First-principles data

Formula	Case	Method	Remark	Result
bare TiN(100)	Si atom (in SiH3; bonded to 3 H, and to N of the surface) of reacted SiH3Cl (split into SiH3 (on N and Ti) and Cl (on Ti)), coverage 0.86 per nm²	r2SCAN+rVV10	other products may be lower	length of the shortest silicon–hydrogen bond 1.49 Å; d_max(Si–H) 1.57 Å; Si–N bond length to the surface 1.74 Å; z coordinate relative to the highest non-hydrogen atom of the slab without adsorbate 1.9 Å
ruthenium (0001) bearing a complete H adlayer in the fcc positions	Si atom (bonded to 3 H, and to 3 Ru of the surface) of intact adsorbed SiH2, 0.99 nm⁻² coverage	r2SCAN+rVV10	a bond of the surface opens	length of the shortest silicon–hydrogen bond 1.49 Å; d_max(Si–H) 1.66 Å; closest Si–Ru contact distance to the surface 2.36 Å; Si-Ru bond length to surface (max) 2.84 Å; z coordinate relative to the highest non-hydrogen atom of the slab without adsorbate 2.1 Å
Cu(100) (clean surface)	Si atom (in H8NSi3; bonded to 3 H and N) of reacted trisilylamine (split into H8NSi3 (on Cu) and H (on Cu)), 0.99 nm⁻² coverage	r2SCAN+rVV10	other products may be lower	length of the shortest silicon–hydrogen bond 1.48 Å; d_max(Si–H) 1.54 Å; r(Si-N) 1.75 Å; z coordinate relative to the highest non-hydrogen atom of the slab without adsorbate 2.7 Å
Rh(111) (clean surface)	Si atom (in a molecule with no bond to the surface; bonded to 3 H and N) of intact adsorbed SiH3(NiPr2), 1.01 nm⁻² coverage	r2SCAN+rVV10	at best metastable, as a reacted form is lower	length of the shortest silicon–hydrogen bond 1.48 Å; d_max(Si–H) 1.49 Å; r(Si-N) 1.72 Å; z coordinate relative to the highest non-hydrogen atom of the slab without adsorbate 5.9 Å